{"compound": "Si", "system": "Si_i-Sn_Si complex, charge +1, spin 1/2, about Cs symmetry, nucleus: Si with 6 Si at 2.43 to 2.77 Å and 1 Sn at 2.68 Å, part of the defect and with the most spin", "method": "DFT-HSE06", "remark": "this charge is never the stable one", "net spin on the atom (in its Voronoi cell) [electrons]": 0.245, "net s spin on the atom (in its PAW sphere) [electrons]": 0.010, "net p spin on the atom (in its PAW sphere) [electrons]": 0.086, "net d spin on the atom (in its PAW sphere) [electrons]": 0.006}